Computed values

HSE06 on r2SCAN+rVV10 geometries run on AlN:Gd (16.7 cat%), layered hexagonal structure with the layers fixed flat, film constrained in plane to the (0001) net of the wurtzite phase, equibiaxial strain -3%, alloy modeled by one Al₄₀Gd₈N₄₈ SQS (remark: this method missed its lab check; 4f levels left out) finished: calculated band gap Eg (counting any defect levels) = 2.63 eV
HSE06 on r2SCAN+rVV10 geometries run on perovskite polymorph of SrHfO₃, 0% biaxial strain in the (111) film plane, Pnma symmetry (remark: not checked against measurements) finished: calculated band gap Eg = 5.86 eV
HSE06 on r2SCAN+rVV10 geometries run on Hf₀.₅Zr₀.₅O₂:Ti (37.5 cat%) in the monoclinic P21/c phase, unstressed, disorder represented by a single Ti₁₂Hf₁₀Zr₁₀O₆₄ quasirandom cell (remark: not checked against measurements) finished: calculated band gap Eg (counting any defect levels) = 4.28 eV
PBEsol run on B1-phase AlN with Er occupying 16.7% of cation sites, unstressed, disorder represented by a single Al₄₀Er₈N₄₈ quasirandom cell (remark: the same calculation in HSE06 missed its lab check; 4f levels left out) finished: calculated band gap Eg (counting any defect levels) = 1.95 eV
HSE06 on r2SCAN+rVV10 geometries run on Hf₀.₅Zr₀.₅O₂ in the tetragonal P42/nmc phase with 18.8% germanium substitution on the cation sublattice, unstressed, disorder represented by a single Hf₁₃Zr₁₃Ge₆O₆₄ quasirandom cell (remark: not checked against measurements; the tetragonal cell is distorted, and is tetragonal only on average) finished: calculated band gap Eg (counting any defect levels) = 5.38 eV
HSE06 on r2SCAN+rVV10 geometries run on brookite TiO₂ with 1 Mg substituting for Ti and 1 O vacancy per 16 formula units, lowest-energy configuration found, zero stress, space group P1 (remark: not checked against measurements; the brookite cell's phonons weren't tested) finished: calculated band gap Eg = 3.98 eV
HSE06 on r2SCAN+rVV10 geometries run on wurtzite-structure AlN with 6.25% cation-site occupancy by hafnium and 2.08% charge-compensating metal-site vacancies, (0001) thin film under -1% biaxial strain, one quasirandom Al₄₄Hf₃N₄₈ supercell (remark: this method missed its lab check) finished: calculated band gap Eg (counting any defect levels) = 3.96 eV
r2SCAN+rVV10 run on Ce:HfO₂ in the antipolar Pbca phase, 6.25 cation% Ce, epitaxially strained to the (111) plane of the polar phase at -3% biaxial strain, in its own lowest-energy orientation, single Hf₃₀Ce₂O₆₄ SQS (remark: not checked against measurements) finished: calculated band gap Eg (counting any defect levels) = 2.68 eV
PBEsol run on m-ZrO₂ (space group P21/c) with uncompensated oxygen vacancies at 1.56% of oxygen sites, epitaxially constrained to the polar phase's -2% biaxially strained (001) plane, in its own most stable orientation, Zr₃₂O₆₃ cell (remark: not checked against measurements) finished: calculated band gap Eg (counting any defect levels) = 1.11 eV
PBEsol run on wurtzite AlN with 50% Lu on the cation sublattice, unstressed, disorder represented by a single Al₂₄Lu₂₄N₄₈ quasirandom cell (remark: the same calculation in HSE06 missed its lab check) finished: calculated band gap Eg (counting any defect levels) = 2.71 eV
HSE06 on r2SCAN+rVV10 geometries run on rutile TiO₂ with 1 Ti replaced by Si in a supercell of 8 formula units, (001) layer biaxially strained by +2%, C2 space group (remark: not checked against measurements) finished: calculated band gap Eg = 3.55 eV
PBEsol run on ZrO₂:Al (Pca2₁, 6.25% cation-site substitution, 1.56% of O sites vacant for charge balance), (111) thin film under +1% biaxial strain, one quasirandom Zr₃₀Al₂O₆₃ supercell (remark: not checked against measurements) finished: calculated band gap Eg (counting any defect levels) = 3.54 eV